Formula, Space group, Case, Method, Remark, Formation energy [eV]
MgZn₅O₆ (magnesium zinc oxide), P-4m2, "neutral Mg vacancy defect, 48-atom cell, from the pure elements", MACE-MPA-0 (machine-learned potential), -, 6.53
SrSi2-type BaSi₂, -, "neutral K interstitial defect, 24-atom cell, Si-rich", LAK, doubtful: it includes the strain energy of another functional's geometry, 5.00
Y₂Ni₄CuAs₃ (yttrium nickel copper arsenide), P-4m2, "neutral As vacancy defect (4-fold site), 30-atom cell, from the pure elements", SevenNet-0 (machine-learned potential), -, 3.07
As₃Ga₈P₅, P1, "neutral Ga vacancy defect (site 1 of 8), 32-atom cell, from the pure elements", HSE06, doubtful: it includes the strain energy of another functional's geometry, 5.33
Al₂Ga₄P₃Sb₃, Pm, "neutral Sb vacancy defect (next to 2 Al and 2 Ga), 24-atom cell, from the pure elements", rev-vdW-DF2, doubtful: it includes the strain energy of another functional's geometry, 2.28
S₂Se₈Sn₄Zr, P3m1, "neutral Sn vacancy defect (site 4 of 4), 45-atom cell, from the pure elements", LDA, doubtful: it includes the strain energy of another functional's geometry, 4.52
Nb-W compound Nb₄W₃, P1, "neutral W vacancy defect (next to 9 Nb and 5 W), 35-atom cell, W-rich", r2SCAN+SOC, doubtful: it includes the strain energy of another functional's geometry, 3.43
TiTa₂NbC₄ (titanium tantalum niobium carbide), P4/mmm, "neutral C vacancy defect (next to 1 Nb, 4 Ta and 1 Ti), 32-atom cell, from the pure elements", PBEsol, -, 0.85
Pb₄Se₃Te, I4/mmm, "neutral Se vacancy defect (site 2 of 2), 32-atom cell, from the pure elements", PBEsol, -, 2.26
Ti₅Sn₃O (titanium tin oxide), P6₃/mcm, "neutral O interstitial, 36-atom cell, from the pure elements", r2SCAN, -, -2.46
Fe-Rh-Au compound Fe₂RhAu, P4/mmm, "neutral Fe on the Rh site, 32-atom cell, from the pure elements", TM, doubtful: it includes the strain energy of another functional's geometry, 0.44
La-Ag-In compound LaAg₃In₂, P6₃/mmc, "neutral La vacancy defect, 36-atom cell, from the pure elements", vdW-DF2, doubtful: it includes the strain energy of another functional's geometry, 1.34